| Formula | Space group | Theory | Result |
|---|---|---|---|
| Rb₂MgZnCl₆ | R3̄m, no. 166 | r2SCAN+rVV10 | electron DOS mass mde 0.62 mₑ; electron effective density of states (Nc) at 300 K 1.2e+19 per cm³; gap to the next-higher conduction band 0.80 eV; effective mass (holes) 2.7 mₑ; mdh* 2.3 mₑ; effective valence band density of states (300 K) 8.9e+19 per cm³ |
| Zr₄CuGa₃ | Pmm2, no. 25 | r2SCAN | calculated bandgap energy 0.00 eV |
| ScAu₈Al₂ | C2/m, no. 12 | r2SCAN | nearest-neighbour bond length d(Au–Al) 2.67 Å; nearest-neighbour bond length d(Sc–Au) 2.81 Å |
| Y4CTe2 | C2/m | r2SCAN+rVV10 | mean atoms-in-molecules (AIM) charge on Y 1.40 e; mean atoms-in-molecules (AIM) charge on C -2.40 e; mean atoms-in-molecules (AIM) charge on Te -1.61 e |
| LaP₅ | P2₁/m, no. 11 | r2SCAN | bulk elastic modulus 49 GPa |
| C6H8N4 | Pna21 | r2SCAN+rVV10 | formation energy from the elements -0.07 eV/atom |
| RbHg3F9 | P6/mmm | r2SCAN | absorption cross section per particle volume (C_abs/V) for a small sphere immersed in water, 400 to 700 nm 8.1 μm²/μm³; absorption cross section per particle volume (C_abs/V) for a small sphere immersed in water, 700 to 1350 nm 46 μm²/μm³ |
| Pd7Cu4Zn | P-3m1 | r2SCAN | interband ε2 at 0.5 eV 88; interband ε2 at 0.75 eV 54; interband ε2 at 1 eV 40; interband ε2 at 1.25 eV 32; interband ε2 at 1.5 eV 26; interband ε2 at 2 eV 17 |
| La3Sb5O12 | I-43m | HSE06 | calculated bandgap energy 4.31 eV |
| Rb4Ce3ScS8 | R-3m | r2SCAN+rVV10 | electron effective mass 0.85 mₑ |
| FeCo₁₀B₃ | Fm3̄m, no. 225 | r2SCAN | occupation n_3d per Fe atom 6.6; DOS-weighted average of E − EF over occupied Fe 3d states -3.27 eV; occupation n_3d per Co atom 7.8; DOS-weighted average of E − EF over occupied Co 3d states -2.76 eV; occupation n_2p per B atom 2.9; DOS-weighted average of E − EF over occupied B 2p states -4.76 eV |
| Y₅Ir₄Ag | P4/mmm, no. 123 | r2SCAN | CIELAB lightness L* 76; redness (a*) 11; CIELAB b* 19; C* value in CIELAB color space 22 |
| RbCuCl₃ | C2/c, no. 15 | r2SCAN | Pugh ratio (K/G) 2.10; longitudinal speed of sound 2.80 km s⁻¹; transverse wave speed cT 1.51 km s⁻¹; average sound velocity 1.69 km s⁻¹; θ_Debye 170 K; κph,min 0.37 W m⁻¹ K⁻¹ |
| YZr₂Cu₄Si₄ | Immm, no. 71 | r2SCAN | occupation n_3p per Si atom 3.2; DOS-weighted average of E − EF over occupied Si 3p states -3.79 eV |
| La2Mg2Ru | I4/mmm | r2SCAN | shortest Mg–Mg distance 3.04 Å; nearest-neighbour bond length d(La–Ru) 3.05 Å |
| La₇RuCl₁₂ | R3̄, no. 148 | HSE06 | calculated bandgap energy 0.39 eV |